Compound  Symmetry  Method  Remark  Excess enthalpy over a mechanical mixture of R3m CdZn4S4Te and R3m CdZn4S4Se [meV per atom]
Cd2Zn8S8TeSe  Pm  revPBE  doubtful: it includes the strain energy of another functional's geometry  0.394